Simulation summary

crystal  space group  system  functional  remark  result
(Al, Nb):HfO2, antipolar orthorhombic Pbca, Al/(all cations) = 6.25%, Nb/(all cations) = 6.25%  -  in-plane lattice fixed to the polar phase's (001) plane at +2% biaxial strain, most stable orientation of this phase, one Hf28Al2Nb2O64 special quasirandom structure  r2SCAN+rVV10  -  average effective coordination number of Al 4.8; mean bond length of aluminum atoms 1.940 Å; average effective coordination number of Hf 6.8; mean bond length of hafnium atoms 2.144 Å; average effective coordination number of Nb 6.6; mean bond length of niobium atoms 2.056 Å
zircon-type HfSiO4  -  vacancy–Y complex (v_O–Y_Hf), charge 0, spin 1/2, about Cs symmetry, nucleus: Hf with 7 O at 2.06 to 2.24 Å, 3.14 Å from the atom with the most spin  DD-PBE0 on HSE06 geometries  this charge is never the stable one  integrated spin magnetization in the atom's Voronoi volume 0.039 electrons
the reaction AlH3(N(CH3)3)* → AlH2(N(CH3)3)* + H* on Al-terminated Al3Ti(110) precovered with 7.1 CH3 per nm²  -  1.4 nm² cell  harmonic transition-state theory on optB88-vdW//rev-vdW-DF2  the same calculation in rev-vdW-DF2 missed its lab check on clean surfaces' barriers; the layer has a lower arrangement that the search missed; the layer rearranges into a higher form than its reference, and a lower one may exist; the search may have missed a lower arrangement of the layer; the layer is metastable; may be too fast, as any rise to the separated fragments isn't counted  base-10 logarithm of the reaction probability per incident gas molecule at 300 °C, if not blocked by the layer -1.1
IrAl  Pm-3m  Co atom occupying an Al lattice site  DFT (r2SCAN)  not checked against measurements; the ideal crystal is unstable in this method  solution energy of Co relative to bulk Co and bulk Al 1.69 eV
alpha-quartz GeO2  P3121  F on O's site next to a vacancy of Ge, charge 0, spin 1/2, about C1 symmetry, nucleus: O with 1 Ge at 1.77 Å, with the most spin  PBEsol on HSE06 geometries  -  isotropic hyperfine interaction with the oxygen-17 nucleus -16.3 MHz; anisotropic ¹⁷O hyperfine coupling constant b (A∥ = a + 2b) -114 MHz; ¹⁷O nuclear quadrupole coupling e²Qq/h -11.4 MHz; integrated spin magnetization in the atom's Voronoi volume 0.800 electrons
LiF(100)  -  ligand transfer F* + B(NMe2)3 → NMe2* + BF(NMe2)2, which hands NMe2 to a top Li atom (originally bonded to 5 F), 1.18 nm² cell  r2SCAN+rVV10  not checked against measurements; a surface atom is also pulled from its site; the product has a lower form  ΔE (separated reactants → separated products) 3.21 eV; energy change on desorption of the gaseous product 0.91 eV
HfC  Fm-3m  Si migration by the vacancy mechanism, on C's site, paired with a vacancy of C, rich limits set by the pure elements or spontaneous vacancies, ignoring other compounds  PBEsol on r2SCAN geometries  the same calculation in r2SCAN missed its lab check; diffusion in real samples may be far faster  activation energy for diffusion including vacancy formation in the hafnium-rich limit 2.88 eV; activation energy for diffusion including vacancy formation in the carbon-rich limit 4.10 eV
S substituting for Al at the coincidence interface of RuAl(110) with N-terminated TiN(111)  -  one solute atom per 1.64 nm², matched at 13:21 surface cells, rotated by 11.3°, TiN strained by 1.7% and -1.2%  DFT (r2SCAN)  not checked against measurements; an idealized interface, with no sites tried inside the TiN; the host has moments that may be an artifact; may not be fully relaxed  impurity segregation energy to the cleaved TiN face from substitutional solution in bulk RuAl (negative favours segregation) 2.03 eV